DFT results

We ran r²SCAN+U on AgNiRuF6 (P-31c) and found that its opposite-spin valence band edge below the VBM is 0.30 eV and its opposite-spin CBM relative to the overall CBM is 1.38 eV.
When CrV3(PO4)6 (R3) is calculated with r²SCAN+U, the opposite-spin valence band edge below the VBM is 0.75 eV and the opposite-spin CBM relative to the overall CBM is 0.08 eV.
When Rb3MnO4 (C2) is calculated with r²SCAN+U, the opposite-spin valence band edge below the VBM is 1.17 eV and the opposite-spin CBM relative to the overall CBM is 0.46 eV.
When C20H32Cl2CuN4O12 (P-1) is calculated with r²SCAN+rVV10, the opposite-spin valence band edge below the VBM is 0.12 eV and the opposite-spin CBM relative to the overall CBM is 0.36 eV.
We ran r²SCAN+U on Tl2HgNpI6 (R3) and found that its opposite-spin valence band edge below the VBM is 0.03 eV and its opposite-spin CBM relative to the overall CBM is 1.00 eV.
We ran r²SCAN+U on Ce3PuO8 (R-3m) and found that its opposite-spin valence band edge below the VBM is 0.85 eV and its opposite-spin CBM relative to the overall CBM is 0.03 eV.
When Rb3Ti2Br9 (Cmc21) is calculated with r²SCAN+U+rVV10, the opposite-spin valence band edge below the VBM is 1.04 eV and the opposite-spin CBM relative to the overall CBM is 0.51 eV.
We ran r²SCAN+rVV10 on Na2La2PaSe6 (C2/m) and found that its opposite-spin valence band edge below the VBM is 1.72 eV and its opposite-spin CBM relative to the overall CBM is 0.09 eV.
We ran r²SCAN+rVV10 on C14H34B18CoOS4 (P1) and found that its opposite-spin valence band edge below the VBM is 0.87 eV and its opposite-spin CBM relative to the overall CBM is 1.57 eV.
When TlPuVO6 (C2) is calculated with r²SCAN+U, the opposite-spin valence band edge below the VBM is 0.01 eV and the opposite-spin CBM relative to the overall CBM is 0.38 eV.
We ran r²SCAN+U on NaTl2PuI6 (R3) and found that its opposite-spin valence band edge below the VBM is 0.20 eV and its opposite-spin CBM relative to the overall CBM is 1.74 eV.
We ran r2SCAN on BaAg2AlF8 (P-1) and found that its opposite-spin valence band edge below the VBM is 0.37 eV and its opposite-spin CBM relative to the overall CBM is 3.50 eV.
We ran r2SCAN on Cs2(PF6)F2 (C2/m) and found that its opposite-spin valence band edge below the VBM is 0.39 eV and its opposite-spin CBM relative to the overall CBM is 4.50 eV.
When KTl2CeBr6 (P21/c) is calculated with r²SCAN+U, the opposite-spin valence band edge below the VBM is 0.95 eV and the opposite-spin CBM relative to the overall CBM is 0.84 eV.
When CoTiV4O12 (C2) is calculated with r²SCAN+U, the opposite-spin valence band edge below the VBM is 1.13 eV and the opposite-spin CBM relative to the overall CBM is 0.36 eV.
When K2TlNpCl6 (P21/c) is calculated with r²SCAN+U, the opposite-spin valence band edge below the VBM is 1.64 eV and the opposite-spin CBM relative to the overall CBM is 0.56 eV.